Calculated properties

BaCdSbAs [Imm2] by DFT (r2SCAN) => calculated band gap 0.30 eV
KLi$_{2}$Pd$_{3}$ [P6/mmm] by DFT (r2SCAN) => volumetric mass density 5.75 g cm⁻³, formation energy with respect to competing phases 88 meV atom⁻¹, cohesive energy (E$_{coh}$) 2.95 eV atom⁻¹, Fermi-level density of states 0.23 per eV per atom